At the PBEsol ΔSCF on r²SCAN+rVV10 geometries level, a surface Zr atom (bonded to 6 O, and to O of the adsorbate; 1.0 Å below the adsorbate-free surface's top heavy atom) beside the adsorbed product of the step O-H* + AlMe2(OiPr) → O-AlMe(OiPr)* + CH4 on hydroxyl-covered monoclinic ZrO2(001) with a bridging OH density of 7.5 × 10¹⁴ cm⁻² (coverage 0.93 per nm²) (remark: its lab check passed, but had no case like this; the product may have lower forms; less sure for a transition metal in a compound) shows a core-level Zr 3d5/2 binding-energy shift (relative to the substrate's own line) of -0.08 eV.